{"formula": "self-trapped holes (a peroxide at charge +2) in amorphous InGaZnO4", "case": "on atoms within a few Å of an O site at the top of the valence band, originally bonded to Zn at 1.97 Å, Ga at 1.99 Å, In at 2.13 Å, Zn at 2.16 Å", "xc": "HSE06", "remark": "a learned potential made the glass; not checked against measurements, and a related check on crystals missed; a single hole may be bound too weakly; one site in one model", "Ec − ε(+2/+1) [eV]": 1.00, "Ec − ε(+1/0) [eV]": 2.18, "ε(+2/+1) − Ev [eV]": 1.58, "ε(+1/0) − Ev [eV]": 0.40}